Computed values

With r2SCAN+rVV10, we obtain for hexagonal Au3CsGa3Zr2 (space group P-6m2) (no spin) a heat of formation of -0.5 eV/atom.
Calculations on Pb2Hf4N3 (space group P-3m1) with r2SCAN meta-GGA yield a ρ of 12.72 g cm⁻³, an E_coh of 6.31 eV/atom and a total DOS at the Fermi energy of 0.258 per eV per atom.
With r2SCAN+rVV10, we obtain for orthorhombic Mg3S2Se (space group Immm) a ρ of 3.26 g cm⁻³, a decomposition energy (negative if stable) of 12 meV atom⁻¹ and an E_coh of 3.99 eV/atom.
Calculations on the (001) surface of tetragonal Pd2RuZr2 (space group I4/mmm) with r2SCAN meta-GGA yield a work function of 4.6 eV.
With r2SCAN meta-GGA, we obtain for monoclinic Dy15F11H4O15 (space group Cm) a bulk modulus of 148 GPa.
Calculations on orthorhombic Li4O6TeZn (space group Fdd2) with HSE06 hybrid DFT yield a mean atomic volume of 9 Å^3/atom.
Calculations on monoclinic CaLaN3 (space group Cm) with r2SCAN meta-GGA yield a bulk modulus of 92 GPa.
With r2SCAN meta-GGA, we obtain for ReGaSi (space group Fdd2) a calculated E_gap of 0.5 eV.